DFT results

compound  symmetry  theory  remark  longitudinal speed of sound in a polycrystal [km/s]  transverse speed of sound in a polycrystal [km/s]  elastic Debye temperature [K]
Ti2Co3Al  Cmmm  DFT-PBEsol  -  6.667  3.582  516.1
monoclinic HfTi₂CrC₄  C2/m  DFT-PBEsol  -  7.950  4.773  727.7
monoclinic ordered Zr₀.₅Ti₀.₅FeH  C2/m  DFT-PBEsol  -  6.319  3.183  492.7
FeCo6Ga5  Cmmm  DFT-PBEsol  -  5.665  2.740  407.7
PdPt5B4  C2  DFT-PBEsol  -  4.856  2.318  338.6
triclinic Ag₃AuHg₄S₄  P1̄  DFT-PBEsol  doubtful: it relaxed to a cell whose proportions differ from the given one's by over 8%  2.126  0.836  99.37
tetragonal ordered MgSe₀.₂₅S₀.₂₅Te₀.₅  I4̄  DFT-PBEsol  -  4.291  2.019  221.6
Sc3Zn4SnSi  P-6  hybrid DFT (HSE06)  -  5.593  3.398  426.9
orthorhombic CrMo₂Co₅  Cmmm  DFT (r2SCAN)  doubtful  5.775  3.412  492.4
Rh6Al6SiGe2  R-3  DFT-PBEsol  -  6.252  3.278  442.1
orthorhombic Al₅InP₂As₃Sb  Pmm2  DFT (r2SCAN)  -  5.808  3.307  380.1
half-Heusler HfRhAs  -  PET-OMat-S+D3(BJ) (machine-learned potential)  -  4.743  2.338  297.4
Ca4Po3Te  Pm-3m  GAM  -  3.201  1.868  185.5
Nb2V3W3  Cmmm  DFT-PBEsol  -  5.048  2.179  296.3
monoclinic Sc₃AlSe₄Te₂  C2  DFT (r2SCAN)  -  4.314  2.485  275.9
triclinic FePdNi₃  P1̄  DFT-PBEsol  -  5.860  3.043  449.1
monoclinic Cs₄CuAgAs₂  C2/m  DFT-PBEsol  -  2.266  1.097  113.0
cubic MnRhPtAl  F4̄3m  DFT (r2SCAN)  doubtful: the cell is unstable against strain in DFT  5.105  2.516  348.2
triclinic Ga₄Al₂PSb₃As₂  P1  PET-OMat-S (machine-learned potential)  -  4.573  2.659  295.5
GaAl2PSb2  Imm2  DFT-PBEsol  -  4.989  2.820  316.1
orthorhombic LaCoNiGa₅  Imm2  DFT-PBEsol  -  4.746  2.633  343.1
tetragonal FeRh₂Ge  I4/mmm  DFT (r2SCAN)  -  5.645  2.789  391.7
RaTe  Fm-3m  DFT-PBEsol  -  2.828  1.579  146.5
orthorhombic ordered In₀.₇₅Ga₀.₂₅Sb₀.₅As₀.₅  Amm2  PET-MAD-S 1.6 (machine-learned potential)  -  3.615  1.784  188.4
orthorhombic NbV₂Ir₅  Amm2  DFT-PBEsol  -  5.647  3.142  431.3
Ir6Zn3AlGa2  Cmmm  DFT-PBEsol  -  5.009  2.662  372.4
monoclinic PtNi₆Zn₂  C2/m  DFT-PBEsol  -  5.329  2.652  393.2
monoclinic Cr₄Fe  C2/m  DFT-PBEsol  -  7.383  3.981  594.6
orthorhombic Co₂PtNi₄  Imm2  DFT (r2SCAN)  -  5.441  2.768  410.1
Al3PAs2  Imm2  DFT-PBEsol  -  6.348  3.550  419.1
orthorhombic ordered In₀.₆Al₀.₄P₀.₈As₀.₂  Imm2  DFT-PBEsol  -  5.345  2.918  337.1
tetragonal RhAgAuZn₃  I4/mmm  DFT-PBEsol  -  4.185  1.938  266.4